compound & system & functional & remark & result \\
\hline
perovskite SrTiO$_3$ with 1 Ti replaced by Zr in a supercell of 4 formula units & (111) layer, -2% equibiaxial strain, P1 space group, pc axes a ≤ b ≤ c & r2SCAN+rVV10 & not checked against measurements; for one orientation of the dopants; omits the quantum motion that keeps real SrTiO3 non-polar; includes local shifts around the defects & mean Ti polar displacement ⟨u$_a$⟩ 0.018 Å; mean Ti polar displacement ⟨u$_b$⟩ 0.008 Å; polar displacement parallel to c averaged over titanium sites 0.064 Å \\
perovskite SrTiO3 with 1 N for O and 1 F for O in 4 formula units & lowest arrangement found, stress-free, space group Pm, pseudocubic axes a ≤ b ≤ c & r2SCAN+rVV10 & not checked against measurements; functionals give different space groups; omits the quantum motion that keeps real SrTiO3 non-polar; includes local shifts around the defects & mean Ti polar displacement ⟨u$_a$⟩ 0.037 Å; mean Ti polar displacement ⟨u$_b$⟩ 0.000 Å; polar displacement parallel to c averaged over titanium sites 0.050 Å \\
perovskite CaTiO$_3$ with 1 Ti replaced by Y and 1 O by F in a supercell of 8 formula units & minimum-energy configuration among those sampled, fully optimized, P1 symmetry, a ≤ b ≤ c in pseudocubic notation & LDA & not checked against measurements; includes local shifts around the defects & mean Ti polar displacement ⟨u$_a$⟩ 0.052 Å; mean Ti polar displacement ⟨u$_b$⟩ 0.046 Å; polar displacement parallel to c averaged over titanium sites 0.013 Å \\
rutile TiO2 with 4 interstitial H and 1 Ti vacancy in 8 formula units & lowest-energy configuration found, relaxed to zero stress, space group P1, parent rutile axes with a ≤ b & r2SCAN+rVV10 & not checked against measurements; undoped rutile TiO2 comes out much too soft; includes local shifts around the defects & mean Ti polar displacement ⟨u$_a$⟩ 0.018 Å; mean Ti polar displacement ⟨u$_b$⟩ 0.060 Å; polar displacement parallel to c averaged over titanium sites 0.065 Å; ionic polarisation using formal charges 13.8 μC cm⁻² \\
rutile TiO2 with 2 Al for Ti and 1 O vacancy in 16 formula units & lowest arrangement found, (110) film clamped to the lattice of SnO2, space group P1, the ideal rutile cell's axes a ≤ b & LDA & not checked against measurements; the rutile cell can't hold a distortion that may lower it; for one orientation of the dopants; undoped rutile TiO2 comes out much too soft; includes local shifts around the defects & mean Ti polar displacement ⟨u$_a$⟩ 0.041 Å; mean Ti polar displacement ⟨u$_b$⟩ 0.027 Å; polar displacement parallel to c averaged over titanium sites 0.009 Å \\
anatase-phase TiO$_2$ in which hafnium replaces 1 of the titanium atoms in 8 formula units & (101) film at -2% biaxial strain, space group Cm, the ideal anatase cell's axes & r2SCAN+rVV10 & not checked against measurements; includes local shifts around the defects & mean Ti polar displacement ⟨u$_a$⟩ 0.020 Å; mean Ti polar displacement ⟨u$_b$⟩ 0.000 Å; polar displacement parallel to c averaged over titanium sites 0.002 Å; ionic polarisation using formal charges 1.7 μC cm⁻² \\
TiO$_2$ in the rutile structure with Y on 2 of the Ti sites and H on 2 of the interstitial sites in 8 formula units & lowest arrangement found, stress-free, space group Ima2, the ideal rutile cell's axes a ≤ b & PBEsol & not checked against measurements; undoped rutile TiO2 comes out much too soft; includes local shifts around the defects & mean Ti polar displacement ⟨u$_a$⟩ 0.030 Å; mean Ti polar displacement ⟨u$_b$⟩ 0.030 Å; polar displacement parallel to c averaged over titanium sites 0.000 Å; ionic polarisation using formal charges 5.1 μC cm⁻² \\
Hf-doped rutile TiO$_2$ (4 Hf replacing Ti in 8 formula units) & single SQS, zero stress, space group Cm, ideal rutile axes with a ≤ b & r2SCAN+rVV10 & not checked against measurements; undoped rutile TiO2 comes out much too soft; includes local shifts around the defects & mean Ti polar displacement ⟨u$_a$⟩ 0.065 Å; mean Ti polar displacement ⟨u$_b$⟩ 0.065 Å; polar displacement parallel to c averaged over titanium sites 0.012 Å \\
TiO$_2$:Al (rutile, 2 Al_Ti + 1 V_O in 16 f.u.) & (110) epilayer, 0% biaxial strain, most stable atomic arrangement identified, sp. gr. Cm, ideal rutile crystal axes chosen so that a ≤ b & PBEsol & not checked against measurements; functionals disagree on whether it's polar; for one orientation of the dopants; undoped rutile TiO2 comes out much too soft; includes local shifts around the defects & mean Ti polar displacement ⟨u$_a$⟩ 0.036 Å; mean Ti polar displacement ⟨u$_b$⟩ 0.036 Å; polar displacement parallel to c averaged over titanium sites 0.035 Å \\
perovskite SrTiO$_3$ with 2 Ti replaced by Zr in a supercell of 8 formula units & single SQS, fully relaxed, space group Cc, pseudocubic a ≤ b ≤ c & r2SCAN+rVV10 & not checked against measurements; omits the quantum motion that keeps real SrTiO3 non-polar; includes local shifts around the defects & mean Ti polar displacement ⟨u$_a$⟩ 0.032 Å; mean Ti polar displacement ⟨u$_b$⟩ 0.032 Å; polar displacement parallel to c averaged over titanium sites 0.124 Å \\
(Sb, N) co-doped rutile TiO$_2$ with 2 Sb replacing Ti and 2 N replacing O in 8 formula units & zero-stress geometry, most favorable configuration found, SG Imm2, directions from the ideal rutile cell, a ≤ b & r2SCAN+rVV10 & not checked against measurements; functionals disagree on whether it's polar; undoped rutile TiO2 comes out much too soft; includes local shifts around the defects & mean Ti polar displacement ⟨u$_a$⟩ 0.000 Å; mean Ti polar displacement ⟨u$_b$⟩ 0.000 Å; polar displacement parallel to c averaged over titanium sites 0.044 Å \\
TiO$_2$:Al (rutile, 2 Al_Ti + 1 V_O in 8 f.u.) & lowest arrangement found, (100) film at 0% biaxial strain, space group Cm, the ideal rutile cell's axes & r2SCAN+rVV10 & not checked against measurements; undoped rutile TiO2 comes out much too soft; includes local shifts around the defects & mean Ti polar displacement ⟨u$_a$⟩ 0.038 Å; mean Ti polar displacement ⟨u$_b$⟩ 0.038 Å; polar displacement parallel to c averaged over titanium sites 0.042 Å; ionic polarisation using formal charges 12.4 μC cm⁻² \\
8-formula-unit anatase TiO$_2$ cell containing 1 Y_Ti and 1 F_O & most stable configuration found, fully relaxed cell, Cm symmetry, parent anatase axes a ≤ b & r2SCAN+rVV10 & not checked against measurements; functionals give different space groups; includes local shifts around the defects & mean Ti polar displacement ⟨u$_a$⟩ 0.010 Å; mean Ti polar displacement ⟨u$_b$⟩ 0.000 Å; polar displacement parallel to c averaged over titanium sites 0.054 Å \\
TiO$_2$ (anatase, 8 f.u.) with Ti partially replaced by 2 Sc and 1 Mo & most stable configuration found, fully relaxed cell, Cm symmetry, parent anatase axes a ≤ b & r2SCAN+rVV10 & not checked against measurements; includes local shifts around the defects & mean Ti polar displacement ⟨u$_a$⟩ 0.000 Å; mean Ti polar displacement ⟨u$_b$⟩ 0.019 Å; polar displacement parallel to c averaged over titanium sites 0.014 Å \\
SrTiO$_3$/CaZrO$_3$ superlattice (perovskite structure, (111) orientation) & 3 and 1 cation planes in turn, stress-free, space group R3, pseudocubic axes a ≤ b ≤ c & PBEsol & not checked against measurements; omits the quantum motion that keeps real SrTiO3 non-polar & mean Ti polar displacement ⟨u$_a$⟩ 0.073 Å; mean Ti polar displacement ⟨u$_b$⟩ 0.073 Å; polar displacement parallel to c averaged over titanium sites 0.073 Å \\
perovskite SrTiO3 with 2 Al for Ti and 1 O vacancy in 8 formula units & lowest arrangement found, stress-free, space group Amm2, pseudocubic axes a ≤ b ≤ c & r2SCAN+rVV10 & not checked against measurements; its symmetry isn't settled; omits the quantum motion that keeps real SrTiO3 non-polar; includes local shifts around the defects & mean Ti polar displacement ⟨u$_a$⟩ 0.000 Å; mean Ti polar displacement ⟨u$_b$⟩ 0.000 Å; polar displacement parallel to c averaged over titanium sites 0.000 Å; ionic polarisation using formal charges 0.1 μC cm⁻² \\